Q: What does r2SCAN give for YAu2Ga4 (Pnma, no. 62)?
A: The volume is 18.4 Å³ per atom.

Task: estimate the r2SCAN result for Hf2TaIn (P4/mmm).
Answer: theoretical band gap 0.00 eV

Q: What does r2SCAN+rVV10 give for La4ZnSe3 (I4/mmm, no. 139)?
A: The absorption of a small sphere in water (400 to 700 nm) is 27 μm²/μm³ and the absorption of a small sphere in water (700 to 1350 nm) is 9.9 μm²/μm³.

Q: What does r2SCAN give for ScNi2Al5 (I4/mmm, no. 139)?
A: The mean Bader basin volume (Sc) is 11.5 Å³, the mean Bader basin volume (Ni) is 20.5 Å³ and the mean Bader basin volume (Al) is 12.7 Å³.

Task: estimate the r2SCAN+rVV10 result for Tl2CdBr2Cl2 (Ama2, no. 40).
Answer: energy above hull 49 meV/atom, cohesive energy 2.79 eV/atom, density 5.74 g/cm³ and formation energy with spin-orbit coupling -1.076 eV/atom

Task: estimate the r2SCAN result for Ca2Ga7Al (P-4m2, no. 115).
Answer: states at the Fermi level per eV per atom of its element (Ca 3d) 0.14, states at the Fermi level per eV per atom of its element (Ga 4s) 0.049, states at the Fermi level per eV per atom of its element (Ga 4p) 0.16 and states at the Fermi level per eV per atom of its element (Al 3p) 0.13

Task: estimate the r2SCAN result for SiC (P42/mnm, no. 136).
Answer: theoretical least direct gap 3.29 eV
In experiments on SiC (3C, F-43m), the smallest direct gap is 6.0 eV (298 K).

Task: estimate the r2SCAN shifted to the HSE06 gap result for LaScO2S (P4mm, no. 99).
Answer: refractive index at 589 nm (across c) 2.17 and refractive index at 589 nm (along c) 2.18

Q: What does r2SCAN+rVV10 give for C13H20O5 (P21, no. 4)?
A: The electron density of states mass is 21 m_e, the effective density of conduction states at 300 K is 2.5e+21 per cm³, the distance to the next conduction band is 0.00 eV, the hole mass is 24 m_e, the hole density of states mass is 12 m_e and the effective density of valence states at 300 K is 1.1e+21 per cm³.

Q: What does r2SCAN give for CaLaPtCu (F-43m, no. 216)?
A: The interband ε2 (3 eV) is 9.4 and the interband ε2 (5 eV) is 12.

Q: What does HSE06 give for Ca2IrPdN (P4/mmm, no. 123)?
A: The theoretical band gap with spin-orbit coupling is 0.00 eV.

Q: What does r2SCAN give for ErNiP (P63/mmc, no. 194)?
A: The wavelength (dip in reflectance) is 400 nm and the reflectance (dip in reflectance) is 27 %.